DFT results

Crystal, Symmetry, Case, Method, Remark, Result
TiAl₂, #141, "(001) face, 12.1 Å thick film", PBEsol, -, N(E) within ~0.2 eV of E_F 0.477 states/eV per atom
NbW₂Mo₃, #38, "(010) face, 4.5 Å thick film", PBEsol, -, N(E) within ~0.2 eV of E_F 1.120 states/eV per atom
YB12, Fm-3m, "(001) surface, 11.2 Å film", LDA, -, N(E) within ~0.2 eV of E_F 0.169 states/eV per atom
CaPd2P2, I4/mmm, "(100) surface, 8.2 Å film", PBEsol, doubtful, N(E) within ~0.2 eV of E_F 0.369 states/eV per atom
RbNiFeAs₂, #119, "(100) face, 7.6 Å thick film", LDA, doubtful, N(E) within ~0.2 eV of E_F 0.626 states/eV per atom
GeSiCSn, #156, -, PBE+D3(BJ), -, N(E) within ~0.2 eV of E_F 0.062 states/eV per atom
TiMo, P21/m, "(001) surface, 15.2 Å film", PBE, -, N(E) within ~0.2 eV of E_F 1.299 states/eV per atom
PtAl, #123, "(110) face, 4.5 Å thick film", PBEsol, -, N(E) within ~0.2 eV of E_F 0.388 states/eV per atom
NbRu2Al, Fm-3m, -, LDA, -, N(E) within ~0.2 eV of E_F 0.081 states/eV per atom
NbMo₂, #164, "(0001) face, 8.4 Å thick film", PBE, -, N(E) within ~0.2 eV of E_F 0.984 states/eV per atom
zirconium carbide (ZrC), -, "(110) film, ≈8 Å thick, Zr → Nb substitution at the outermost Zr sites", r²SCAN+SOC, -, N(E) within ~0.2 eV of E_F 0.381 states/eV per atom
PtPd₅Si₃, #38, "(010) face, 11.1 Å thick film", r2SCAN, -, N(E) within ~0.2 eV of E_F 0.262 states/eV per atom
PdAu, #166, "(101̄0) face, 6.5 Å thick film", PBEsol, -, N(E) within ~0.2 eV of E_F 0.963 states/eV per atom
Hf3Zr3SiC2N3, Cm, "(010) surface, 15.0 Å film", r2SCAN, -, N(E) within ~0.2 eV of E_F 0.291 states/eV per atom
WCo, #187, "(112̄0) face, 4.0 Å thick film", PBE, -, N(E) within ~0.2 eV of E_F 1.117 states/eV per atom; electron spin polarization in an energy window around E_F -15.41 %; highest spin magnetic moment among all atomic sites 1.297 Bohr magnetons
Ag₂CuSn, #6, "(010) face, 20.6 Å thick film", optB88-vdW, -, N(E) within ~0.2 eV of E_F 0.288 states/eV per atom